Simulation summary

La2Ir4CuP3 (P-4m2), Ca substituting for La, 1 in 6 by r2SCAN-L => electronic density of states near the Fermi level (within about 0.4 eV) 0.375 states/eV per atom
(100) NiPdFe2 surface (I4/mmm), 5.4 Å thick film by HSEsol => calculated band-gap energy 0.00 eV
CaIrO3 (calcium iridate) (Cmcm) by mBEEF => electronic density of states near the Fermi level (within about 0.4 eV) 0.502 states/eV per atom
(100) Al2BP2As surface (I-4m2), 9.1 Å thick film by r2SCAN => average distance from each atom to its closest neighbor 2.192 Å, z_max − z_min of the slab's atomic positions 8.178 Å, minimum distance between any two atoms 1.934 Å
GaZr4Sb (P4/mcc) by AM05 => electronic density of states near the Fermi level (within about 0.4 eV) 0.716 states/eV per atom
CdZn3S3Se (P3m1), Ga substituting for Cd (next to 4 S), 1 in 8 by SevenNet-l3i5 (machine-learned potential) => substitutional energy -0.15 eV
SbBO3 (P-1) by r2SCAN+D3(BJ) => average electron effective mass 1.28 mₑ
PtCoWTi (Pmmm), tantalum at the titanium position (Ta_Ti), substituted fraction x = 1/8 by PBEsol => substitutional energy 0.29 eV
VNb3Ta4C8 (P2/m), neutral oxygen interstitial (O_i), 32 atoms/cell by SCAN+rVV10 => electronic density of states near the Fermi level (within about 0.4 eV) 0.332 states/eV per atom
fluorite-type In2Au, titanium at the indium position (Ti_In), Ti doping level: 6.25% by PBEsol => electronic density of states near the Fermi level (within about 0.4 eV) 0.413 states/eV per atom
ZnPS3, neutral missing phosphorus atom (v_P) in a sheet, 30 atoms/cell by HISS => calculated energy of the lowest unoccupied state relative to the highest occupied state 1.585 eV, net spin magnetic moment per cell 1 μ_B, largest single-site spin moment (m_max) 0.192 μ_B
CuInTe2 (copper indium telluride) (Pmn2_1), (100) surface plane, 11.0 Å thick film by r2SCAN => average distance from each atom to its closest neighbor 2.604 Å, z_max − z_min of the slab's atomic positions 9.226 Å, minimum distance between any two atoms 2.501 Å